Computed values

compound; symmetry; case; functional; remark; substitution energy [eV]
Sc4Hf3TaN8; R-3m; Mo substituting for Hf, 1 in 6; DFT-r2SCAN; doubtful; 2.93
Zr₂Al₄C₅; R-3m, rhombohedral; Cl atom occupying a C lattice site (Cl_{C}) (next to 3 Al and 3 Zr), 1 out of 20; DFT-r2SCAN; -; -0.07
Pt₄SSe₅Te₂; P3m1, trigonal; As atom occupying a Se lattice site (As_{Se}) (site 1 of 5), 1 out of 15; DFT-HSE06; doubtful: it includes the strain energy of another functional's geometry; 0.08
ordered Ge₂.₅Si₁.₅C₃; Cm, monoclinic; Al atom occupying a Ge lattice site (Al_{Ge}) (site 5 of 5), 1 out of 20; PET-OMat-S (machine-learned potential); -; -0.16